Simulation summary

Task: estimate the r²SCAN result for Fe13Si2(10-1) [P-1, #2].
Answer: vacuum work function 4.1 eV

Task: estimate the r2SCAN+rVV10 result for Pd2CdPb(211) [Fm-3m, #225].
Answer: vacuum work function 4.3 eV

Q: What does r²SCAN give for FeCoAl2(103) [Imma, #74]?
A: The vacuum work function is 3.8 eV.

Q: What does r2SCAN+rVV10 give for Cr3Mn2(215) [I4/mmm, #139]?
A: The vacuum work function is 4.0 eV.

Q: What does r²SCAN give for Ni3SiH(210) [Pm-3m, #221] (NM calculation)?
A: The vacuum work function is 4.7 eV.

Task: estimate the r²SCAN result for Mn2IrPd2(010) [Cmmm, #65].
Answer: vacuum work function 4.8 eV

Q: What does r²SCAN give for Sc2TiN3(110) [I4/mmm, #139]?
A: The vacuum work function is 2.4 eV.

Q: What does r²SCAN give for Co2Pd4P(112) [P4/mmm, #123]?
A: The vacuum work function is 4.8 eV.

Q: What does r²SCAN give for the (211) surface of CoBe2Si [Fm-3m] (no spin)?
A: The vacuum work function is 4.8 eV.

Q: What does r2SCAN+rVV10 give for Hf4MnCo3(211) [Im-3m, #229]?
A: The vacuum work function is 3.8 eV.

Task: estimate the PBEsol result for Zr3Co(001) [Cmcm, #63] (NM calculation).
Answer: vacuum work function 3.0 eV

Task: estimate the r2SCAN+rVV10 result for Ba2MgSe4(010) [C222, #21].
Answer: vacuum work function 3.8 eV